Simulation summary

[r2SCAN+rVV10//rev-vdW-DF2] CH₃OH adsorbed on a (211) rhodium surface already carrying 1.7 acetylacetonate groups per square nanometer, 1.78 nm² cell, acac: acetylacetonate (remark: the same calculation in rev-vdW-DF2 missed its lab check on clean surfaces; the slab's lower magnetic state isn't used): adsorption energy (negative if bound) = -1.22 eV
[r2SCAN+rVV10] GaF₃(01-12), fivefold site, reaction Ga* + 3 F* + 2 Htfac(g) → Ga vacancy + GaF(tfac)2(g) + 2 HF(g) (tfac = trifluoroacetylacetonate) at a top Ga atom (originally bonded to 5 F), 2.01 nm² cell (remark: this method missed its lab check on which materials etch): overall reaction energy per atom removed = 3.69 eV